Crystal; Space group; System; Method; Remark; Result
InGaPSb; P3m1, No. 156; (11-20) facet, 8.4 Å thick layer; r2SCAN+rVV10; doubtful: it includes the strain energy of another functional's geometry; surface energy σ 0.35 J/m2
ZrNiGa; P-62m, No. 189; Nb_Zr defect, 1 in every 9 substituted; HSE06 hybrid DFT; -; near-Fermi-level density of states (DOS, window half-width ≈ 0.4 eV) 0.311 states/eV per atom
SnCl2; C2/m, No. 12; freestanding sheet, 2 ML; r2SCAN+rVV10; -; cleavage energy 0.31 J/m2
NbNi4; Imma, No. 74; -; MACE-MPA-0 (machine-learned potential); -; "Hill-averaged shear modulus GH 73.48 GPa; Hill-averaged Young's modulus 198.1 GPa; Poisson's ratio (Hill) 0.348; aggregate compressional wave velocity VP 5.943 km s⁻¹; vt (polycrystal) 2.868 km s⁻¹; Debye temperature from elastic constants 417.1 K"
Rb4ZnP2; R-3m, No. 166; -; GGA-PBEsol; -; average electron effective mass 0.26 m_e
HfZr2MoN4; P3m1, No. 156; C_N defect (next to 3 Hf and 3 Mo), 1 in every 16 substituted; r2SCAN+SOC; -; near-Fermi-level density of states (DOS, window half-width ≈ 0.4 eV) 0.475 states/eV per atom
Ti12AgZn3; P4/mmm; Cu substituting for Zn (site 2 of 2), 1 in 6; GGA-PBEsol; -; substitution energy 0.58 eV
NiCuAl2; Fm-3m, No. 225; -; PET-OMat-S (machine-learned potential); -; "Hill-averaged shear modulus GH 56.39 GPa; Hill-averaged Young's modulus 149.2 GPa; elastic stiffness coefficient c11 170.7 GPa; elastic stiffness coefficient c12 125.3 GPa; elastic stiffness coefficient c44 102.0 GPa; Poisson's ratio (Hill) 0.323"